PET-OMat-S+D3(BJ) (machine-learned potential) run on ordered Ge1.5Si1.5N4 [#166] finished: formation energy per atom = -0.70 eV atom⁻¹
r²SCAN run on Pd3Au2InSn2 [Pmm2] (remark: doubtful: it includes the strain energy of another functional's geometry) finished: formation energy per atom = -0.26 eV atom⁻¹